Simulation summary

| crystal | space group | theory | result |
|---|---|---|---|
| TaPd4Cu | C2/m | r2SCAN | quadrupole coupling size (Cu) 23.2 MHz; highest NQR line (Cu) 11.7 MHz |
| monoclinic strontium gadolinium fluoride (SrGd2F8) | C2/m, No. 12 | r2SCAN | quadrupole coupling size (Gd) 343 MHz; highest NQR line (Gd) 172 MHz |
| CuInHfSe3 | P21/m | r2SCAN | quadrupole coupling size (In) 39.2 MHz; highest NQR line (In) 6.44 MHz; field gradient Vzz (Hf) -6.20 ×10²¹ V/m²; field gradient's asymmetry (Hf) 0.40; quadrupole coupling size (Hf) 505 MHz; highest NQR line (Hf) 106 MHz |
| tetragonal niobium gallium antimonide (Nb2GaSb3) | P-4m2, No. 115 | r2SCAN | quadrupole coupling size (Ga) 39.7 MHz; highest NQR line (Ga) 19.9 MHz |